Computed values

We ran DFT-r2SCAN on an O atom (of a hydroxyl; neighbours Ga at 2.00 Å (which has 5 O), Ga at 2.14 Å (6 O), In at 2.32 Å (5 O); H at 0.987 Å; 0.99 Å from the defect) at interstitial H (charge -1; as a hydroxyl; nearest metals Ga at 2.5 Å, Ga at 2.5 Å, Ga at 2.5 Å, Ga at 2.6 Å and In at 2.8 Å) in amorphous In-Ga oxide (In:Ga = 1:2) (remark: such values missed their lab check; a learned potential made the glass; metals trap two of the electrons, and in HSE06 such forms are almost never as stable as charge +1; includes a lasting rearrangement of the glass) and found that its oxygen-17 quadrupolar coupling C_Q is -4.00 MHz and its asymmetry parameter of the nuclear quadrupole interaction is 0.55.